vanadium-for-tungsten substitution paired with an adjacent hydrogen adatom in free-standing 2H-phase monolayer WS2 by r2SCAN+rVV10 (remark: the same atoms are lower as another defect; a lower bound, as the guest's own compounds aren't counted; not checked against measurements) -> formation energy E_f (q = 0, W-rich, μ_V from bcc V, μ_H from H2 gas) 0.18 eV, formation energy E_f (q = 0, S-rich, μ_V from bcc V, μ_H from H2 gas) -2.37 eV
Se vacancy in free-standing monolayer 2H-WSe2 under 4% biaxial tensile strain by rev-vdW-DF2 (remark: not checked against measurements) -> ΔHf (neutral, Δμ_Se = 0, bulk Se reference) 3.35 eV, energy of formation when neutral, tungsten-rich environment 2.68 eV, energy of formation when neutral, selenium-rich environment 3.35 eV
Se-substitutional H in freestanding ML GaSe by rev-vdW-DF2 (remark: a lower bound, as the guest's own compounds aren't counted; not checked against measurements) -> E^f(q = 0) at the Ga-rich limit, H chemical potential set by gaseous H2 1.78 eV, E^f(q = 0) at the Se-rich limit, H chemical potential set by gaseous H2 2.83 eV
adatom of H on free-standing monolayer MoS2 (2H) under 2% biaxial tension by rev-vdW-DF2 (remark: not checked against measurements) -> neutral-state formation energy with gaseous H2 as the reference phase 1.56 eV
freestanding monolayer 2H-MoSe2 with N2 at the Se site by hybrid DFT (HSE06) (remark: the same atoms are lower as another defect; a lower bound, as the guest's own compounds aren't counted; not checked against measurements) -> E^f(q = 0) at the Mo-rich limit, N chemical potential set by gaseous N2 2.36 eV, E^f(q = 0) at the Se-rich limit, N chemical potential set by gaseous N2 3.51 eV
free-standing 1T-SnSe2 monolayer with N at the Se site by rev-vdW-DF2 (remark: a lower bound, as the guest's own compounds aren't counted; not checked against measurements) -> E^f(q = 0) at the Sn-rich limit, N chemical potential set by gaseous N2 2.29 eV, E^f(q = 0) at the Se-rich limit, N chemical potential set by gaseous N2 2.70 eV
phosphorus atom replacing tellurium in a free-standing 2H-MoTe2 monolayer by r2SCAN+rVV10 (remark: a lower bound, as the guest's own compounds aren't counted; not checked against measurements) -> neutral formation energy, Mo-rich, with P from black P 0.28 eV, neutral formation energy, Te-rich, with P from black P 0.61 eV
single K atom adsorbed on a suspended h-BN monolayer by rev-vdW-DF2 (remark: not checked against measurements) -> formation energy for charge state q = 0, with μ_K from body-centered cubic K 0.63 eV
In-substitutional Cd in freestanding ML InSe by r2SCAN+rVV10 (remark: not checked against measurements) -> formation energy when neutral (from hcp Cd and solid In) 1.08 eV
free-standing 1T-PtSe2 monolayer with Os at the Pt site by hybrid DFT (HSE06) (remark: a hybrid suits the metal reservoir poorly; a lower bound, as the guest's own compounds aren't counted; not checked against measurements) -> formation energy of the neutral defect (Pt-rich, Os from hcp Os) 1.88 eV, formation energy of the neutral defect (Se-rich, Os from hcp Os) 0.32 eV
Pd_Se in a penta-PdSe2 single layer without substrate by hybrid DFT (HSE06) (remark: a hybrid suits the metal reservoir poorly; not checked against measurements) -> formation energy when neutral (from fcc Pd and solid Se) 1.86 eV, energy of formation when neutral, selenium-rich environment 3.16 eV, energy of formation when neutral, palladium-rich environment 1.21 eV